Simulation summary

When trigonal calcium iodide (0001)/cubic gallium arsenide (111)B, coincidence cell 2 is calculated with r2SCAN+rVV10, the interface separation energy is 0.179 J/m², the minimum atom–atom distance between film and substrate is 3.04 Å and the interface dipole potential is -0.891 eV. When trigonal hafnium disulfide (0001)/trigonal CaZn2As2(0001) is calculated with r2SCAN+rVV10, the interface separation energy is 0.389 J/m², the minimum atom–atom distance between film and substrate is 2.58 Å and the interface dipole potential is 0.689 eV. We ran r2SCAN+rVV10 on fcc nickel(111)/titanium disilicide (010) (Fddd) and found that its interface separation energy is 3.96 J/m², its minimum atom–atom distance between film and substrate is 2.19 Å and its contact potential difference is 0.450 eV. We ran r2SCAN+rVV10 on tetragonal tin monoxide (001)/tetragonal InGaSb2(100) [zincblende (110)] and found that its interface separation energy is 0.233 J/m², its minimum atom–atom distance between film and substrate is 3.74 Å and its interface dipole potential is -0.0104 eV.